Relaxed structures from a DFT study of these cases:
- an O vacancy with added 2 H near the interface of HfO2 on GaN(0001)
- an O vacancy near the interface of HfO2 on GaN(0001)

They can include metastable forms and reference structures, such as a clean host or a free molecule. Learned potentials proposed many of the starting structures, and made any amorphous part.

A periodic cell (Ga75H6Hf36N75O72, charge +2), relaxed in r2SCAN:
264
Lattice="11.4785 0 0 -0.4415 11.47 0 0.3635 -0.1144 23.3649" pbc="T T T"
N 6.735 0.458 0.08
N 8.97 2.649 0.14
N 5.78 3.466 0.1
N 2.567 4.077 0.096
N 10.274 7.901 0.058
N 1.007 10.299 0.067
N 0.623 1.736 0.172
N 11.005 4.761 0.156
N 4.863 6.451 0.177
N 1.831 7.072 0.247
N 7.005 8.674 0.2
N 4.153 9.391 0.176
N 8.023 5.674 0.277
N 9.358 10.992 0.269
N 3.683 1.053 0.358
Ga 0.545 8.48 0.722
Ga 8.838 9.126 0.663
Ga 8.499 0.89 0.805
Ga 7.555 3.838 0.821
Ga 4.376 4.637 0.761
Ga 9.848 6.146 0.821
Ga 5.84 10.114 0.832
Ga 2.811 10.663 0.756
Ga 0.135 0.031 0.909
Ga 5.415 1.695 0.86
Ga 2.281 2.284 0.935
Ga 10.749 2.98 0.875
Ga 1.246 5.298 0.883
Ga 6.648 6.904 0.963
Ga 3.556 7.689 0.954
N 4.439 4.634 2.748
N 0.507 8.461 2.712
N 8.887 9.2 2.685
N 2.729 10.732 2.743
N 0.073 0.018 2.823
N 8.471 0.816 2.755
N 5.387 1.602 2.796
N 10.678 3.063 2.825
N 7.575 3.871 2.777
N 1.353 5.37 2.815
N 9.779 6.157 2.778
N 5.819 10.035 2.785
N 2.281 2.326 2.854
N 6.668 6.913 2.861
N 3.575 7.692 2.861
Ga 6.714 0.329 3.428
Ga 3.62 1.038 3.413
Ga 8.899 2.587 3.428
Ga 5.797 3.391 3.413
Ga 2.699 4.12 3.446
Ga 11.074 4.86 3.445
Ga 8.024 5.645 3.442
Ga 4.889 6.397 3.443
Ga 1.786 7.17 3.416
Ga 10.214 7.958 3.373
Ga 7.138 8.734 3.394
Ga 4.054 9.492 3.419
Ga 0.974 10.215 3.411
Ga 9.324 10.971 3.39
Ga 0.509 1.802 3.47
N 10.203 7.947 5.347
N 6.699 0.305 5.375
N 3.6 1.049 5.367
N 0.491 1.814 5.408
N 8.889 2.585 5.386
N 5.803 3.37 5.369
N 2.695 4.119 5.395
N 11.077 4.871 5.396
N 8.006 5.651 5.394
N 4.901 6.415 5.385
N 1.798 7.167 5.374
N 7.124 8.719 5.356
N 4.038 9.474 5.372
N 0.945 10.227 5.371
N 9.322 10.993 5.355
Ga 11.525 0.026 6.006
Ga 8.459 0.802 6.026
Ga 5.368 1.572 5.979
Ga 2.263 2.318 5.997
Ga 10.647 3.091 6.043
Ga 7.574 3.86 6.018
Ga 4.467 4.631 5.994
Ga 1.357 5.386 6.022
Ga 9.776 6.167 6.012
Ga 6.671 6.941 5.989
Ga 3.567 7.692 5.988
Ga 0.482 8.446 6
Ga 8.884 9.219 6.006
Ga 5.802 9.99 5.996
Ga 2.711 10.738 6
N 5.368 1.564 7.929
N 2.252 2.311 7.947
N 4.466 4.632 7.937
N 11.513 0.036 7.966
N 8.453 0.8 7.994
N 10.648 3.088 8.005
N 7.582 3.862 7.987
N 1.345 5.374 7.992
N 9.771 6.16 7.976
N 6.652 6.954 7.953
N 3.552 7.689 7.951
N 0.474 8.439 7.96
N 8.876 9.225 7.973
N 5.785 9.992 7.953
N 2.703 10.735 7.958
Ga 3.603 1.059 8.536
Ga 5.79 3.349 8.528
Ga 2.702 4.095 8.53
Ga 7.987 5.686 8.543
Ga 6.68 0.293 8.594
Ga 0.489 1.81 8.633
Ga 4.88 6.422 8.554
Ga 1.793 7.165 8.584
Ga 10.186 7.948 8.605
Ga 7.107 8.74 8.603
Ga 4.032 9.46 8.583
Ga 0.921 10.231 8.55
Ga 9.326 10.996 8.642
Ga 8.906 2.569 8.662
Ga 11.053 4.859 8.662
N 3.634 1.058 10.489
N 5.785 3.36 10.474
N 2.721 4.068 10.476
N 7.96 5.732 10.504
N 4.844 6.425 10.517
N 0.922 10.214 10.494
N 6.673 0.298 10.562
N 0.517 1.791 10.596
N 1.766 7.135 10.571
N 10.168 7.956 10.574
N 7.086 8.777 10.566
N 4.026 9.45 10.557
N 9.331 11.005 10.633
N 8.886 2.573 10.656
N 11.026 4.855 10.673
Ga 7.557 3.923 10.964
Ga 2.689 10.746 11.031
Ga 5.368 1.592 11.116
Ga 2.298 2.293 11.081
Ga 4.466 4.623 11.071
Ga 1.376 5.291 11.07
Ga 6.605 6.999 11.083
Ga 0.458 8.466 11.108
Ga 11.563 0.002 11.217
Ga 8.427 0.771 11.233
Ga 9.712 6.18 11.168
Ga 3.519 7.686 11.168
Ga 5.755 10.03 11.249
Ga 8.85 9.233 11.276
Ga 10.674 3.034 11.572
O 7.367 4.16 12.815
O 2.583 10.96 12.842
O 1.78 5.122 12.909
O 6.241 7.119 12.922
H 8.822 9.161 12.857
O 5.457 1.674 13.035
O 2.479 2.308 13.014
O 4.539 4.538 12.966
O 0.581 8.514 13.002
O 9.306 6.55 13.092
H 9.081 7.508 13.061
O 3.288 7.809 13.072
O -0.123 11.39 13.102
O 8.122 0.684 13.169
O 5.603 10.132 13.15
Hf 7.226 2.462 13.836
Hf 1.469 6.912 13.883
Hf 0.516 1.707 14.019
H 9.784 3.524 13.994
Hf 6.175 5.4 14.034
Hf 3.016 3.955 14.123
Hf 5.005 8.386 14.136
Hf 3.908 0.722 14.175
Hf 1.289 10.046 14.311
O 9.172 3.8 14.721
O 11.392 5.817 14.839
Hf 7.023 10.993 14.776
O 4.786 6.474 14.895
O 6.873 8.91 14.943
O 1.942 0.643 15.03
O 6.148 3.556 15.102
O 3.217 10.312 15.107
O 1.347 3.193 15.244
Hf 9.41 6.037 15.167
O 2.493 5.642 15.297
O 10.538 1.58 15.36
O 5.571 0.408 15.482
O 3.873 2.441 15.524
O 7.402 6.037 15.519
O 1.529 8.099 15.473
O 7.757 1.546 15.648
O -0.075 9.996 15.765
O 8.671 10.552 15.859
O 9.629 7.761 16.179
O 4.437 8.489 16.197
Hf 0.844 4.82 16.425
Hf 3.686 6.719 16.618
Hf 10.794 -0.01 16.685
Hf 9.24 2.802 16.691
Hf 7.863 8.746 16.677
Hf 5.817 2.166 16.768
Hf 4.283 10.436 16.903
O 9.236 5.017 16.984
O 6.361 10.19 17.042
O 5.004 5.3 17.148
Hf 2.489 2.121 17.189
Hf 0.088 8.43 17.196
O 2.483 4.297 17.441
O 0.802 1.124 17.534
O 7.378 3.259 17.476
O 11.158 3.591 17.487
Hf 7.06 5.317 17.623
O 0.289 6.354 17.583
O 3.489 0.415 17.744
O 7.027 7.38 17.924
O 9.743 1.292 17.965
O 1.814 8.86 18.002
O 4.375 2.713 18.231
O 10.643 10.042 18.165
O 5.997 0.723 18.253
O 3.396 6.678 18.653
O 8.225 9.489 18.674
Hf 10.269 5.448 18.842
O 4.495 9.66 18.773
Hf 3.934 4.679 18.91
Hf 11.412 2.164 19.177
O 8.32 5.653 19.203
O 10.208 7.527 19.188
Hf 6.434 10.468 19.16
O 1.936 2.621 19.285
O 5.954 4.753 19.304
O 9.995 3.591 19.649
Hf 2.912 8.653 19.606
Hf 4.354 0.97 19.717
Hf 7.978 7.57 19.825
Hf 9.709 10.355 19.939
O 11.41 0.477 20.321
O 8.4 0.079 20.378
O 6.464 8.855 20.445
O 2.58 10.527 20.377
O 5.786 -0.08 20.72
O 5.582 2.365 20.738
O 1.652 4.973 20.695
O 1.477 7.608 20.82
O 4.099 4.647 21.015
O 11.383 9.678 20.99
O 10.242 5.762 21.062
O 4.061 7.653 21.065
O 9.109 8.734 21.109
O 2.943 1.399 21.241
Hf 6.199 4.345 21.242
O 11.582 2.794 21.273
O 7.951 3.269 21.291
O 6.912 6.422 21.297
Hf 10.937 7.699 21.264
Hf 7.157 1.247 21.476
Hf 2.017 3.199 21.521
Hf 1.126 11.201 21.492
Hf 9.953 3.847 21.709
Hf 2.768 6.271 21.694
Hf 5.772 8.003 22.101
H 9.754 10.955 22.619
H 3.992 1.04 22.708
H 8.25 5.797 22.654

A periodic cell (Ga75H6Hf36N75O72, charge +2), relaxed in r2SCAN:
264
Lattice="11.4785 0 0 -0.4415 11.47 0 0.3635 -0.1144 23.3649" pbc="T T T"
N 10.293 7.927 0.038
N 1.016 10.342 0.037
N 6.754 0.494 0.075
N 5.818 3.515 0.1
N 2.593 4.129 0.102
N 11.073 4.802 0.131
N 0.662 1.847 0.186
N 9.009 2.705 0.172
N 4.894 6.522 0.241
N 7.024 8.719 0.203
N 4.172 9.442 0.195
N 9.386 11.045 0.242
N 8.053 5.713 0.29
N 1.865 7.108 0.269
N 3.707 1.107 0.368
Ga 8.863 9.167 0.647
Ga 0.562 8.509 0.71
Ga 8.52 0.94 0.8
Ga 7.578 3.883 0.84
Ga 4.424 4.692 0.751
Ga 9.884 6.17 0.811
Ga 5.862 10.154 0.846
Ga 2.827 10.712 0.75
Ga 0.162 0.104 0.876
Ga 5.446 1.748 0.86
Ga 10.767 3.059 0.911
Ga 1.286 5.348 0.925
Ga 2.331 2.341 0.987
Ga 6.684 6.953 0.986
Ga 3.572 7.743 0.986
N 0.526 8.503 2.704
N 8.912 9.242 2.674
N 2.746 10.775 2.741
N 0.099 0.071 2.797
N 8.495 0.857 2.752
N 5.413 1.642 2.798
N 10.701 3.112 2.849
N 7.599 3.911 2.792
N 4.464 4.674 2.752
N 1.379 5.411 2.846
N 9.809 6.19 2.771
N 5.842 10.075 2.796
N 2.309 2.369 2.886
N 6.7 6.956 2.881
N 3.595 7.738 2.889
Ga 6.74 0.369 3.435
Ga 3.65 1.073 3.427
Ga 8.92 2.625 3.441
Ga 5.819 3.431 3.424
Ga 1.805 7.219 3.433
Ga 10.234 7.995 3.37
Ga 7.166 8.777 3.405
Ga 4.075 9.537 3.431
Ga 0.989 10.257 3.405
Ga 9.351 11.011 3.383
Ga 0.529 1.843 3.484
Ga 2.731 4.168 3.47
Ga 11.097 4.906 3.472
Ga 8.053 5.685 3.455
Ga 4.916 6.438 3.451
N 10.218 7.979 5.344
N 6.722 0.339 5.381
N 3.623 1.08 5.378
N 0.51 1.847 5.418
N 8.909 2.618 5.396
N 5.824 3.402 5.379
N 2.716 4.154 5.413
N 11.093 4.907 5.414
N 8.028 5.685 5.404
N 4.922 6.449 5.393
N 1.813 7.203 5.387
N 7.146 8.756 5.364
N 4.06 9.51 5.381
N 0.96 10.26 5.369
N 9.343 11.027 5.351
Ga 11.542 0.057 6.013
Ga 8.482 0.834 6.036
Ga 5.393 1.604 5.99
Ga 2.284 2.35 6.005
Ga 7.596 3.896 6.032
Ga 4.491 4.666 6.005
Ga 1.374 5.421 6.038
Ga 9.792 6.204 6.033
Ga 6.693 6.976 6.001
Ga 3.586 7.725 5.995
Ga 0.492 8.478 6.01
Ga 8.905 9.252 6.016
Ga 5.824 10.024 6.008
Ga 2.727 10.767 6.006
Ga 10.665 3.126 6.059
N 5.392 1.588 7.94
N 4.486 4.658 7.944
N 11.528 0.06 7.972
N 8.472 0.829 8.003
N 2.271 2.336 7.956
N 10.663 3.116 8.019
N 7.601 3.892 7.998
N 1.355 5.397 8.002
N 9.783 6.191 7.99
N 6.668 6.986 7.962
N 3.564 7.713 7.956
N 0.476 8.459 7.969
N 8.892 9.252 7.981
N 5.804 10.019 7.965
N 2.718 10.755 7.963
Ga 3.624 1.079 8.53
Ga 5.809 3.378 8.536
Ga 2.719 4.126 8.53
Ga 0.932 10.247 8.548
Ga 6.704 0.316 8.61
Ga 0.503 1.835 8.634
Ga 8.002 5.718 8.569
Ga 4.897 6.45 8.562
Ga 1.802 7.188 8.59
Ga 10.186 7.97 8.647
Ga 7.127 8.768 8.627
Ga 4.052 9.479 8.588
Ga 8.921 2.597 8.679
Ga 11.058 4.891 8.691
Ga 9.338 11.017 8.657
N 3.658 1.067 10.486
N 5.798 3.38 10.482
N 2.74 4.091 10.476
N 7.959 5.76 10.517
N 4.851 6.443 10.52
N 0.935 10.216 10.49
N 6.698 0.317 10.586
N 0.541 1.803 10.604
N 1.769 7.144 10.574
N 10.156 7.976 10.613
N 7.101 8.804 10.588
N 4.042 9.459 10.562
N 9.342 11.025 10.638
N 8.897 2.601 10.677
N 11.027 4.878 10.687
Ga 2.326 2.314 11.038
Ga 7.569 3.958 10.981
Ga 2.701 10.751 11.007
Ga 5.391 1.613 11.105
Ga 4.482 4.646 11.076
Ga 1.377 5.298 11.071
Ga 6.613 7.031 11.105
Ga 0.452 8.467 11.11
Ga 11.573 0.004 11.189
Ga 3.521 7.694 11.171
Ga 8.455 0.797 11.255
Ga 9.694 6.204 11.288
Ga 5.768 10.042 11.267
Ga 8.857 9.249 11.363
Ga 10.69 3.064 11.582
O 7.319 4.192 12.828
O 2.592 10.948 12.82
O 1.787 5.088 12.919
O 6.144 7.186 12.917
H 8.76 9.364 12.919
O 5.47 1.693 13.038
O 2.521 2.311 12.996
O 4.547 4.555 12.979
O 0.574 8.491 13.005
O 9.319 6.34 13.105
O 3.225 7.802 13.07
O -0.08 11.369 13.084
O 8.186 0.743 13.224
O 5.554 10.207 13.171
Hf 0.707 1.678 13.913
Hf 7.194 2.519 13.862
Hf 1.414 6.856 13.882
H 9.786 3.498 14.014
Hf 6.18 5.509 14.02
Hf 3.979 0.667 14.14
Hf 3.067 3.96 14.151
Hf 4.837 8.45 14.202
Hf 1.325 9.987 14.281
H 9.767 1.11 14.508
O 9.154 3.747 14.736
Hf 6.957 10.967 14.749
O 11.394 5.796 14.886
O 4.735 6.498 14.904
O 6.742 8.909 14.941
O 2.048 0.582 15.001
Hf 9.381 6.04 14.998
O 3.341 10.17 15.002
O 10.449 1.421 15.14
O 6.169 3.611 15.155
O 1.345 3.119 15.261
O 2.465 5.592 15.312
O 5.554 0.393 15.506
O 3.89 2.433 15.515
O 7.378 6.143 15.531
O 1.51 8.075 15.463
O 7.733 1.543 15.661
O -0.055 9.997 15.719
O 8.617 10.487 15.796
O 9.609 7.753 16.15
O 4.373 8.421 16.299
Hf 0.812 4.763 16.44
Hf 7.796 8.634 16.615
Hf 9.116 2.811 16.731
Hf 3.665 6.619 16.666
Hf 10.267 11.321 16.696
Hf 5.749 2.162 16.787
Hf 4.276 10.386 16.92
O 9.112 4.975 16.989
O 4.948 5.206 17.143
Hf 0.065 8.356 17.111
O 6.341 10.154 17.051
Hf 2.435 2.051 17.16
O 0.686 1.091 17.337
O 11.073 3.531 17.419
O 2.427 4.275 17.504
O 7.314 3.2 17.558
Hf 7.004 5.288 17.605
O 0.232 6.298 17.592
O 3.44 0.352 17.69
O 9.681 1.235 17.902
O 6.97 7.333 17.942
O 1.742 8.756 18.035
O 10.612 9.954 18.126
O 5.923 0.673 18.246
O 4.313 2.672 18.264
O 8.195 9.431 18.639
O 3.43 6.643 18.721
Hf 10.171 5.393 18.789
O 4.457 9.594 18.776
Hf 3.854 4.641 19.042
Hf 11.347 2.07 19.1
O 1.857 2.361 19.169
O 8.231 5.578 19.25
O 10.1 7.452 19.203
Hf 6.401 10.414 19.151
O 5.905 4.684 19.269
O 9.963 3.527 19.593
Hf 2.883 8.579 19.608
Hf 4.307 0.962 19.695
Hf 7.942 7.527 19.817
Hf 9.661 10.259 19.919
O 11.348 0.398 20.282
O 2.566 10.498 20.328
O 8.362 0.011 20.355
O 6.435 8.82 20.441
O 2.026 4.711 20.546
O 5.294 11.358 20.698
O 5.523 2.35 20.751
O 1.441 7.402 20.798
O 11.414 9.573 20.89
O 10.279 5.671 21.032
O 4.342 4.898 21.142
O 9.087 8.697 21.119
O 11.522 2.724 21.219
Hf 6.283 4.364 21.185
Hf 10.921 7.619 21.241
O 3.996 7.709 21.174
O 2.875 1.37 21.265
O 7.979 3.145 21.264
O 6.927 6.422 21.336
Hf 7.108 1.196 21.444
Hf 1.098 11.116 21.42
Hf 1.913 3.064 21.675
Hf 9.92 3.78 21.673
Hf 2.82 6.208 21.739
Hf 5.765 8.018 22.137
H 9.755 11.024 22.592
H 4.002 1.091 22.72
H 8.267 5.832 22.668

A periodic cell (Ga75H6Hf36N75O72, charge +2), relaxed in r2SCAN:
264
Lattice="11.4785 0 0 -0.4415 11.47 0 0.3635 -0.1144 23.3649" pbc="T T T"
N 6.733 0.477 0.079
N 8.967 2.679 0.147
N 5.781 3.49 0.096
N 2.567 4.104 0.088
N 11.014 4.783 0.139
N 10.278 7.916 0.054
N 1.007 10.325 0.056
N 0.635 1.804 0.162
N 4.863 6.48 0.195
N 1.834 7.088 0.245
N 7.006 8.697 0.192
N 4.149 9.413 0.178
N 8.023 5.697 0.274
N 9.364 11.023 0.256
N 3.686 1.08 0.364
Ga 0.55 8.498 0.718
Ga 8.841 9.15 0.658
Ga 8.498 0.917 0.803
Ga 7.548 3.865 0.825
Ga 4.382 4.662 0.759
Ga 9.85 6.159 0.818
Ga 5.842 10.131 0.833
Ga 2.812 10.689 0.756
Ga 0.144 0.076 0.887
Ga 5.418 1.721 0.862
Ga 10.74 3.022 0.883
Ga 1.251 5.321 0.892
Ga 2.298 2.319 0.953
Ga 6.652 6.932 0.964
Ga 3.548 7.708 0.961
N 4.446 4.656 2.749
N 0.514 8.483 2.707
N 8.896 9.225 2.678
N 2.736 10.754 2.743
N 0.084 0.049 2.806
N 8.478 0.839 2.752
N 5.396 1.624 2.797
N 10.683 3.089 2.829
N 7.58 3.896 2.779
N 1.359 5.392 2.822
N 9.787 6.177 2.773
N 5.825 10.056 2.785
N 2.291 2.35 2.864
N 6.678 6.937 2.862
N 3.58 7.715 2.868
Ga 6.722 0.35 3.43
Ga 3.631 1.058 3.417
Ga 8.904 2.611 3.431
Ga 5.804 3.414 3.419
Ga 8.032 5.669 3.447
Ga 4.899 6.421 3.445
Ga 1.792 7.194 3.422
Ga 10.22 7.979 3.37
Ga 7.147 8.758 3.397
Ga 4.062 9.513 3.425
Ga 0.979 10.238 3.406
Ga 9.335 10.995 3.385
Ga 0.515 1.827 3.475
Ga 2.708 4.147 3.454
Ga 11.08 4.885 3.455
N 10.213 7.965 5.343
N 6.713 0.324 5.376
N 3.616 1.066 5.368
N 0.504 1.834 5.413
N 8.9 2.608 5.386
N 5.817 3.389 5.373
N 2.708 4.141 5.4
N 11.087 4.892 5.401
N 8.018 5.673 5.398
N 4.914 6.436 5.387
N 1.809 7.186 5.378
N 7.138 8.742 5.357
N 4.054 9.493 5.377
N 0.956 10.243 5.368
N 9.333 11.012 5.353
Ga 11.537 0.041 6.004
Ga 8.471 0.827 6.027
Ga 5.384 1.591 5.986
Ga 2.282 2.336 5.995
Ga 10.657 3.113 6.049
Ga 7.588 3.884 6.028
Ga 4.484 4.652 5.997
Ga 1.367 5.406 6.03
Ga 9.787 6.189 6.026
Ga 6.685 6.964 5.996
Ga 3.578 7.71 5.995
Ga 0.489 8.46 6.004
Ga 8.898 9.234 6.011
Ga 5.819 10.011 6.006
Ga 2.724 10.755 6.001
N 5.391 1.581 7.935
N 2.284 2.325 7.944
N 4.489 4.65 7.937
N 11.53 0.041 7.966
N 8.467 0.831 7.993
N 10.664 3.105 8.01
N 7.601 3.885 7.994
N 1.358 5.386 7.996
N 9.788 6.18 7.985
N 6.671 6.979 7.956
N 3.564 7.705 7.957
N 0.48 8.443 7.963
N 8.893 9.235 7.979
N 5.808 10.014 7.966
N 2.72 10.748 7.959
Ga 3.633 1.067 8.542
Ga 5.811 3.368 8.539
Ga 2.724 4.116 8.521
Ga 0.941 10.226 8.539
Ga 6.703 0.317 8.613
Ga 0.516 1.827 8.599
Ga 8.005 5.712 8.564
Ga 4.903 6.441 8.556
Ga 1.804 7.176 8.594
Ga 10.197 7.957 8.647
Ga 7.127 8.758 8.626
Ga 4.054 9.476 8.585
Ga 9.324 11.012 8.623
Ga 8.922 2.597 8.682
Ga 11.063 4.878 8.688
N 3.68 1.052 10.502
N 5.805 3.378 10.48
N 2.751 4.082 10.467
N 7.974 5.764 10.507
N 4.869 6.442 10.511
N 0.942 10.195 10.492
N 6.711 0.326 10.586
N 0.573 1.784 10.562
N 1.778 7.138 10.583
N 10.178 7.967 10.621
N 7.11 8.802 10.598
N 4.052 9.466 10.556
N 9.326 11.029 10.604
N 8.906 2.614 10.688
N 11.043 4.863 10.68
Ga 2.347 2.304 11.026
Ga 7.567 3.969 10.991
Ga 2.706 10.742 11.034
Ga 11.565 0.007 11.051
Ga 4.492 4.647 11.067
Ga 1.387 5.286 11.067
Ga 6.627 7.021 11.116
Ga 5.412 1.621 11.159
Ga 3.542 7.695 11.157
Ga 0.469 8.455 11.156
Ga 8.454 0.817 11.258
Ga 9.711 6.184 11.287
Ga 8.871 9.244 11.326
Ga 5.777 10.056 11.26
Ga 10.728 3.04 11.599
O 7.278 4.273 12.819
O 2.488 10.944 12.844
O 1.811 5.066 12.913
O 6.165 7.195 12.927
H 8.883 9.427 12.894
O 2.534 2.286 12.996
O 4.532 4.585 12.967
O 3.271 7.847 13.025
O 5.488 1.695 13.06
O 9.36 6.297 13.101
O 0.607 8.483 13.076
O 11.142 11.283 13.062
O 5.551 10.257 13.159
O 8.239 0.791 13.251
H 10.315 10.81 13.269
Hf 0.718 1.735 13.942
Hf 1.47 6.818 13.88
Hf 7.457 2.654 13.952
Hf 4.01 0.693 14.093
Hf 6.135 5.519 14.055
Hf 3.105 3.941 14.151
Hf 4.889 8.489 14.171
Hf 1.455 9.877 14.419
H 9.779 1.173 14.526
O 9.004 3.731 14.849
Hf 6.981 11.024 14.784
O 1.959 0.51 14.948
O 11.424 5.863 14.925
O 4.688 6.557 14.886
O 6.805 8.958 14.892
Hf 9.377 5.906 14.979
O 3.415 10.21 15.013
O 6.12 3.602 15.125
O 10.49 1.42 15.154
O 1.295 3.126 15.212
O 2.494 5.521 15.317
O 1.886 8.002 15.436
O 5.56 0.43 15.506
O 3.835 2.38 15.514
O 7.378 6.181 15.536
O 7.738 1.53 15.73
O 0.012 9.848 15.818
O 8.694 10.506 15.765
O 9.617 7.701 16.198
O 4.521 8.501 16.3
Hf 0.824 4.764 16.438
Hf 3.565 6.829 16.604
Hf 7.826 8.637 16.578
Hf 10.348 11.326 16.696
Hf 5.788 2.183 16.75
Hf 9.135 2.866 16.753
Hf 4.343 10.457 16.932
O 9.157 5.014 17.032
O 6.418 10.22 17.024
O 4.938 5.341 17.124
Hf 2.47 2.068 17.225
O 0.74 1.107 17.391
O 11.092 3.536 17.437
Hf 11.397 8.301 17.351
O 7.311 3.263 17.54
O 2.431 4.206 17.479
Hf 7.02 5.357 17.593
O 0.307 6.258 17.646
O 3.446 0.356 17.747
O 9.733 1.212 17.904
O 6.966 7.398 17.937
O 1.745 8.727 17.993
O 5.938 0.681 18.232
O 4.348 2.681 18.245
O 10.621 10.022 18.201
O 3.363 6.674 18.651
O 8.222 9.456 18.657
Hf 10.209 5.41 18.813
O 4.495 9.633 18.776
Hf 3.944 4.701 18.866
Hf 11.335 2.095 19.129
O 10.234 7.531 19.124
Hf 6.439 10.452 19.146
O 8.27 5.67 19.217
O 1.846 2.471 19.264
O 5.949 4.735 19.267
O 9.941 3.553 19.604
Hf 2.889 8.613 19.584
Hf 4.334 0.961 19.721
Hf 7.931 7.571 19.818
Hf 9.657 10.32 19.966
O 11.386 0.426 20.297
O 2.56 10.502 20.341
O 8.381 0.062 20.379
O 6.446 8.863 20.454
O 5.773 -0.087 20.709
O 5.546 2.361 20.744
O 1.662 4.879 20.725
O 1.457 7.546 20.807
O 4.149 4.735 20.987
O 10.213 5.744 21.025
O 11.365 9.633 20.983
O 4.027 7.656 21.078
O 9.098 8.678 21.101
O 11.481 2.731 21.247
Hf 6.186 4.363 21.209
O 2.91 1.377 21.255
O 7.933 3.24 21.273
O 6.873 6.426 21.299
Hf 10.935 7.658 21.274
Hf 7.125 1.242 21.472
Hf 1.115 11.155 21.456
Hf 1.903 3.116 21.586
Hf 9.902 3.829 21.686
Hf 2.764 6.221 21.695
Hf 5.736 8.014 22.108
H 9.756 11.002 22.607
H 3.983 1.067 22.715
H 8.246 5.818 22.651
